First-principles data

4H-silicon carbide, substitutional Mg impurity at the Si site neighboring antisite Si on the C sublattice, polytype 4H, total charge Q = 0, local symmetry C_3v; DFT-r2SCAN; mean separation of the defect's magnesium atom from 3 neighbouring carbon atoms 2.021 Å; total magnetic moment (spin contribution) 0 μ_B
V-substituted 2H-WSe2 (P63/mmc, 2% of W replaced, N_V = 3.2×10²⁰ cm⁻³), bulk layered host at its undoped r2SCAN+rVV10 lattice constants, regularly spaced neutral dopants, without spin-orbit effects; TASK on r2SCAN+rVV10 geometries (remark: not checked against measurements); energy of the conduction valley at 0.25 of the way from K to H relative to the band edge (undoped host) 0.186 eV; change on doping in the energy of the conduction valley at 0.25 of the way from K to H relative to the band edge -0.007 eV; depth of the valence valley at K below the valence band edge (undoped host) 0.222 eV; change on doping in the depth of the valence valley at K below the valence band edge -0.024 eV
h-boron nitride [P63/mmc], antisite N on the B sublattice, at the measured lattice, charge 0, atom: B with 3 N at 1.44 to 1.45 Å, 2.5 Å from the defect; PBEsol ΔSCF on r2SCAN geometries (remark: such values missed their lab check, which had only other elements); B 1s BE shift vs. pristine crystal 0.11 eV
non-crystalline In–Ga–Zn oxide with [In]:[Ga]:[Zn] = 1:4:1, Zn atom (bonded to 5 O at 1.92 to 2.25 Å), undefected host, quenched structure no. 2; DFT-r2SCAN (remark: such values missed their lab check; a learned potential made the glass; the sign means little, as η is near 1); nuclear quadrupole coupling constant C_Q of ⁶⁷Zn 11.8 MHz; EFG asymmetry parameter η 0.90
B at the Ru(0001)/TiN(111) coincidence interface with Ti-terminated TiN, one solute per 1.01 nm² of interface, lattice-matched at 16:13 surface cells with a 13.9° twist, mismatch strain of 0.3% and 0.3% taken up by TiN; DFT-r2SCAN (remark: this method missed its lab check; an idealized interface, with no sites tried inside the TiN; the conductor would break within itself first); solute-induced change in the work of separation per solute atom in the Rice-Wang model, solute on the TiN side after fracture (negative = embrittling) 0.83 eV; change in work of separation per unit area, solute on the TiN fracture surface 0.13 J/m²
gas-phase dissociative ionization e⁻ + SiMe2(iBu) → SiMe2⁺ + iBu + 2 e⁻; B2GP-PLYP-D3(BJ)//ωB97X-D3(BJ) (remark: not checked against measurements); thermodynamic threshold (T = 0 K) 10.23 eV
Hg [R-3m], r2SCAN structure; LAK + Boltzmann transport with a constant relaxation time (remark: the same calculation in r2SCAN missed its lab check on Hall coefficients for a constant mean free path; the lattice has imaginary phonons at 295 K in one or more functionals); ordinary R_H (B ∥ a, B → 0, 295 K) -0.849 ×10⁻¹⁰ m³/C; low-field ordinary Hall coefficient R_H at 295 K for B ∥ c -0.933 ×10⁻¹⁰ m³/C; orientation-averaged normal Hall coefficient at 295 K (low field, negative for n-type conduction) -0.877 ×10⁻¹⁰ m³/C
Si(001)-(2×1) slab with the remaining surface sites passivated by hydrogen, band of the symmetric C-H stretch of CH3 bonded to Ge (one mode per cell) at the reacting site after the step SiH3CH3(g) → SiH3* + CH3* (at the two atoms of one dimer (bare Ge and bare Ge)), cell area 2.4 nm²; r2SCAN+rVV10 (remark: the product may have lower forms); average interatomic distance in the bonds that stretch 1.091 Å; bond-parallel Cartesian force constant k_∥ between the two bonded atoms 30.9 eV/Å²
a-SiO2 functionalized with OH at 4.1 groups/nm², surface O atom (bonded to Si, and to S of the adsorbate; 2.3 Å below the adsorbate-free surface's top heavy atom) beside adsorbed atomic S, areal coverage of 0.69 per square nanometer; r2SCAN+rVV10 (remark: one small patch, and a learned potential made the glass; the surface is metastable, as it has a lower form; a bond of the surface opens); r(O-Si) 1.66 Å; O–S bond length to the adsorbate 1.69 Å
Co(CO)2(ads) → Co(CO)(ads) + CO(ads) on CoSi2(111) with Si termination; rev-vdW-DF2; length of the breaking Co-C bond in the transition state 2.34 Å; magnitude of the imaginary frequency at the transition state in the rigid-slab approximation 56 cm⁻¹; q_Bader(ads) at the TS -0.52 e; zero-point energy correction to the forward activation energy -0.01 eV
amorphous Ga-Zn oxide (Ga:Zn = 2:1), Zn atom (neighbours O at 1.89, 1.91, 2.05 and 2.05 Å; nearest metal Ga at 2.80 Å; 3.63 Å from the defect) at an O vacancy (charge +2; the missing O was bonded to 2 Ga and 2 Zn; nearest metals Ga at 1.8 Å, Zn at 2.3 Å, Zn at 2.6 Å, Ga at 2.6 Å and Zn at 3.0 Å); LAK ΔSCF on r2SCAN geometries (remark: not checked against measurements; a learned potential made the glass; includes a lasting rearrangement of the glass; without the cell's charged background, about 0.2 eV higher per unit of positive charge); zinc 2p core-level binding energy minus its mean value in the film without defects 0.55 eV
the reaction SiH2F* → SiHF* + H* on Ir(111); rev-vdW-DF2 (remark: the saddle is mainly another motion than the bond's breaking); length of the breaking Si-H bond in the transition state 1.50 Å; magnitude of the imaginary frequency at the transition state in the rigid-slab approximation 32 cm⁻¹; q_Bader(ads) at the TS 0.43 e; zero-point energy correction to the forward activation energy -0.01 eV
polar orthorhombic (Pca21) HfO2 with Y on 12.5% of the cation sites and F on 6.25% of the anion sites, zero external stress, random alloy modelled by one Hf28Y4O60F4 SQS; HSE06 on r2SCAN+rVV10 geometries (remark: not checked against measurements); computed bandgap energy (counting any defect levels) 6.07 eV
non-crystalline In–Ga–Zn oxide with [In]:[Ga]:[Zn] = 10:1:1, O atom (bonded to 4 In; 2.69 Å from the defect) at interstitial H (charge -1; as H on metal; nearest metals In at 1.8 Å, In at 2.7 Å, In at 2.7 Å, In at 3.1 Å and In at 3.1 Å); HSE06 on r2SCAN geometries (remark: such values missed their lab check; a learned potential made the glass; usually not the lowest form at this charge); ¹⁷O quadrupolar coupling constant C_Q 2.09 MHz
cubic Y2O3 [Ia-3], interstitial O, charge -1, spin 1/2, about C1 symmetry, nucleus: O with 4 Y at 2.26 to 2.46 Å and 1 O at 2.29 Å, part of the defect and with the most spin; r2SCAN on HSE06 geometries (remark: this charge is never the stable one); electric quadrupole interaction constant eQV_zz/h of O-17 -11.5 MHz; Voronoi spin population of the atom 0.615 electrons
gas-phase dissociation TiCl4(NMe3) → TiCl3(NMe3) + Cl; r2SCAN-D4//ωB97X-D3(BJ) (remark: not checked against measurements); bond dissociation energy at 0 K 3.41 eV